Calculated properties

Within DFT (PBEsol), SiC3 (R3m) (+1.5% biaxial strain in the (0001) plane) is found to have a volume of 8.3 Å³/atom.
Within DFT (PBE), ordered NiGe0.5Si0.5 (P21) (-2.4% biaxial strain in the (001) plane, other dimensions held) is found to have a density of states within about 0.2 eV of the Fermi level of 0.345 states/eV per atom.
Within DFT (PBEsol), Zr8CN3 (C222) (at 4 GPa) is found to have a lattice constant a of 6.350 Å, a lattice constant b of 9.449 Å, a lattice constant c of 6.352 Å, a density of 6.830 g/cm³, a mean distance to the nearest neighbour of 2.218 Å and a mean distance from the Zr site to its 3 nearest neighbours of 2.239 Å.
KHP2O6 (R32) was studied in PBE+D3(BJ), where its volume equals 8.1 Å³/atom.
LuScTa2O8 (P2) was studied in MACE-MPA-0 (machine-learned potential), where its volume equals 12.3 Å³/atom.
MnPtNi6 (P4/mmm) was studied in MACE-MPA-0 (machine-learned potential), where its elastic constant C44 equals 122.9 GPa, its Poisson's ratio (Hill average) equals 0.297, its longitudinal speed of sound in a polycrystal equals 5.490 km/s, its transverse speed of sound in a polycrystal equals 2.951 km/s and its elastic Debye temperature equals 430.7 K.
Within DFT (LDA), rutile HfO2 (P42/mnm) (remark: doubtful) is found to have an elastic constant C33 of 516.0 GPa.
Cu5Co6Ru3 (P3m1) was studied in DFT (PBEsol), where its energy of formation equals 0.15 eV/atom.
Mn2Hf (P63/mmc) (-2% biaxial strain in the (11-20) plane) was studied in DFT (LDA), where its strain normal to the (11-20) plane equals 2.724 %.
AgHf2 (I4/mmm) was studied in DFT (PBEsol), where its volume equals 19.8 Å³/atom.
Within PET-OMat-S (machine-learned potential), ordered ZnS0.5Se0.5 (P3m1) (-2.25% uniaxial strain along [0001]) is found to have an energy relative to the unstrained cell of 3.811 meV/atom and a uniaxial stress, positive in tension of -2.431 GPa.
Within DFT (r2SCAN), FeCoRbF6 (C2/m) is found to have a largest spin moment on one atom of 4.250 μB.